First-principles data

1. (11$\bar{2}$0)-oriented SnTiSe surface (P3m1), 6.7 Å film: r²SCAN surface energy 0.5 J/m^2
2. (110)-oriented L10 NiFe surface (P4/mmm), 3.5 Å film: MEAM (force field) surface energy 2.1 J/m^2
3. (11$\bar{2}$0)-oriented Li$_{2}$F surface (P$\bar{3}$m1), 4.3 Å film: GGA-PBE surface energy 0.5 J/m^2
4. Ba2TiNbS6 (P-3m1), (10-10) surface, 17.3 Å film: LDA surface energy 0.4 J/m^2